DFT results

BeZr6Cl12 (R-3) by r²SCAN → mean atomic volume 24.0 Å3/atom
Pt4Hf3S14 (R-3) by r2SCAN+rVV10 → mean atomic volume 21.0 Å3/atom
SrLaY3Ge3O13 (P6_3, no. 173) by r²SCAN → mean atomic volume 13.5 Å3/atom
Sr2AlRhO6 (P63mc) by r²SCAN → mean atomic volume 12.1 Å3/atom
Sc2ZnGa3Al9Si (Pmmm, no. 47) by r²SCAN → mean atomic volume 16.3 Å3/atom
In3Ga2Al5Sb8As2 (P1) by r²SCAN → mean atomic volume 29.5 Å3/atom
Rb11Ag3O5 (C2/m, no. 12) by r2SCAN+rVV10 → mean atomic volume 25.3 Å3/atom
CsPt2As3 (R-3m, no. 166) by r²SCAN → mean atomic volume 30.8 Å3/atom